## HgCd2Se2S in Cmc21, La on Hg's site
HSE06 results
transition level above valence band (+1/0): 1.20 eV
transition level below conduction band (+1/0): 0.00 eV

## cubic indium oxide, Vac_{In}–Mg_{In} complex
r2SCAN results
remark: the host may rearrange around Mg_In–v_In(+1)
transition level above valence band (+1/0): 0.24 eV

## strontium lanthanum gallate in I4mm, Si_{Ga}
HSE06 results
remark: further charges may be stable
transition level above valence band (+1/0): 4.77 eV
transition level below conduction band (+1/0): 0.01 eV

## monoclinic gallium oxide, Li_{Ga}–C_{O} complex
PBE0 results
remark: C_O–Li_Ga(-1) has rearranged away from the named sites
transition level above valence band (+2/-1): 3.86 eV